Simulation summary

orthorhombic Al6Mn, (001) in-plane biaxial strain of +2.25% / rSCAN / density of states within about 0.4 eV of the Fermi energy: 0.322 states/eV per atom
ordered Hf1.5Ti0.5AlC (P-3m1, trigonal), (0001) in-plane biaxial strain of +0.75% / DFT-PBEsol / density of states within about 0.4 eV of the Fermi energy: 0.341 states/eV per atom / elastic strain energy: 1.808 meV/atom / average in-plane stress (tensile positive): 2.495 GPa
Co3Fe (P4/mmm) / DFT-PBE (remark: not the ground state) / density of states within about 0.4 eV of the Fermi energy: 1.573 states/eV per atom / spin polarization near E_F: -22.19 % / max. atomic spin moment m_s: 2.650 Bohr magnetons
Nb4CN3 (Fmm2, orthorhombic) / DFT-PBE / density of states within about 0.4 eV of the Fermi energy: 0.348 states/eV per atom
NbTa2HfO8 (Imm2, orthorhombic), -3% strain applied along the [010] axis / DFT-PBEsol / density of states within about 0.4 eV of the Fermi energy: 0.386 states/eV per atom / elastic strain energy: 12.67 meV/atom / σ (uniaxial, tension positive): -11.20 GPa
NbC (P63mc) / LAK / density of states within about 0.4 eV of the Fermi energy: 0.467 states/eV per atom
MoSr2O4 (I4/mmm, tetragonal), at the lattice parameters of Sr2MnO4 / PBE+U / density of states within about 0.4 eV of the Fermi energy: 0.286 states/eV per atom
tantalum diboride (TaB2) (P63/mmc, hexagonal) / DFT (LDA) / density of states within about 0.4 eV of the Fermi energy: 0.099 states/eV per atom
Mo2NbN3 (P-6m2, hexagonal) / DFT-PBE / density of states within about 0.4 eV of the Fermi energy: 0.438 states/eV per atom
MnFeAs (P4/nmm), +1% biaxial strain in the (001) plane / DFT-PBE / density of states within about 0.4 eV of the Fermi energy: 0.735 states/eV per atom / max. atomic spin moment m_s: 3.133 Bohr magnetons [experiment: unstrained MnFeAs (P4/nmm): ordered moment 3.6 μB (for Mn, neutron diffraction)]
Nb2TaTi3C6 (P-6, hexagonal), at the lattice parameters of V3TaNb2C6 / DFT (r2SCAN) / density of states within about 0.4 eV of the Fermi energy: 0.596 states/eV per atom
E-phase NiTiSi / DFT (LDA) / density of states within about 0.4 eV of the Fermi energy: 0.567 states/eV per atom